With PET-MAD-S 1.6+D3(BJ) (machine-learned potential), we obtain for MgAg2SiS4 in No. 121 a compression modulus of 63 GPa. Calculations on Ta2ReMn in Pmma with r²SCAN yield a compression modulus of 273 GPa.